DFT results

Q: What does r2SCAN give for Sr4RhGa3 [Pmm2, no. 25]?
A: The density of states at the Fermi level is 0.62 per eV per atom.

Task: estimate the r2SCAN result for Ti2GaC MAX phase.
Answer: principal EFG component Vzz at the Ti site 2.01 ×10²¹ V/m², asymmetry parameter of the electric field gradient at Ti 0.00, size of the Ti NMR quadrupolar coupling CQ 12.0 MHz, highest Ti NQR frequency 2.57 MHz, principal EFG component Vzz at the Ga site -15.8 ×10²¹ V/m² and asymmetry parameter of the electric field gradient at Ga 0.00

Task: estimate the r2SCAN result for Rh [P63/mmc].
Answer: interband ε2 at 0.5 eV 164, interband ε2 at 0.75 eV 126, interband ε2 at 1 eV 100, interband ε2 at 1.25 eV 76, interband ε2 at 1.5 eV 46 and interband ε2 at 2 eV 33

Task: estimate the r2SCAN+rVV10 result for CaBi4 [C2/c].
Answer: principal EFG component Vzz at the Ca site -0.85 ×10²¹ V/m², asymmetry parameter of the electric field gradient at Ca 0.45, size of the Ca NMR quadrupolar coupling CQ 0.841 MHz and highest Ca NQR frequency 0.176 MHz